Calculated properties

When an inhibitor layer of FC6H4NH2 (bound by FC6H4NH2 + OH* → C6H5NF* + H2O) on amorphous Al2O3 with 7.2 OH per nm² (1.11 nm² cell) is calculated with optB88-vdW//r2SCAN+rVV10 (remark: r2SCAN+rVV10 missed its lab check on layers' densities and losses; one patch of a glass that a learned potential made; the slab has a lower form), the ΔE_rxn per added molecule, 0 → 0.9 nm⁻² is -0.10 eV, the ΔE_rxn per added molecule, 0.9 → 1.8 nm⁻² is -0.11 eV and the ΔE_rxn per added molecule, 1.8 → 2.7 nm⁻² is 0.07 eV.
When an inhibitor layer of butylsilane (bound by SiH3(nBu) → SiC4H11* + ½ H2) on W(110) (clean surface) (1.48 nm² periodic slab model) is calculated with optB88-vdW//r2SCAN+rVV10 (remark: r2SCAN+rVV10 missed its lab check on layers' densities and losses; a denser layer of further products may form), the ΔE_rxn per added molecule, 4 → 4.7 nm⁻² is -1.80 eV.
When an ordered monolayer of the phosphonic acid C2H7O3P (R-PO(OH)2 → RPO3H* + H*, R = ethyl, H* on a surface anion) on bare monoclinic HfO2(001) is calculated with BEEF-vdW on rev-vdW-DF2 geometries (remark: not checked against measurements; a small difference, which magnifies errors; at one density or more, protons moved, so the layer isn't quite the equation's product; at one density or more, includes a rearrangement of the surface), the energy change per molecule added on taking the packing density from 2.53 to 3.79 per nm² (negative if energy is released) is -2.1 eV.
When an inhibitor layer of aniline (bound by aniline → C6H6N* + H*, opening a bond of the surface) on Si-CH₃-terminated amorphous SiO₂ (4.1 groups per nm²) (1.45 nm² periodic slab model) is calculated with rev-vdW-DF2//r2SCAN+rVV10 (remark: r2SCAN+rVV10 missed its lab check on layers' densities and losses; one patch of a glass that a learned potential made; sensitive to the site; the slab may have a lower form; this layer may not form), the ΔE_rxn per added molecule, 0 → 0.7 nm⁻² is -1.26 eV, the ΔE_rxn per added molecule, 0.7 → 1.4 nm⁻² is -0.56 eV, the ΔE_rxn per added molecule, 1.4 → 2.1 nm⁻² is -0.48 eV, the ΔE_rxn per added molecule, 2.1 → 2.8 nm⁻² is -0.09 eV and the ΔE_rxn per added molecule, 2.8 → 3.4 nm⁻² is 0.57 eV.